Simulation summary

| Compound | Case | Method | Remark | Result |
|---|---|---|---|---|
| In_4/TiC(100) (clean surface) | lowest heaped or upright form | r2SCAN+rVV10 | - | shortest In-In distance within the cluster 2.99 Å; shortest distance to a surface C atom 2.26 Å; net Bader charge on the cluster 0.67 e; net Hirshfeld spin moment on the cluster 0.2 μB; adhesion energy against the free cluster frozen in this shape (positive if bound) 5.10 eV |
| indium cluster (n = 4) on a bare TaN(100) substrate in the distorted cubic phase | lowest flat-lying form | DFT (PBEsol) | a soft, vacancy-free slab, unlike the real crystal | shortest In-In distance within the cluster 3.09 Å; shortest distance to a surface N atom 2.42 Å; net Bader charge on the cluster 0.23 e; net Hirshfeld spin moment on the cluster 0.0 μB; adhesion energy against the free cluster frozen in this shape (positive if bound) 5.53 eV |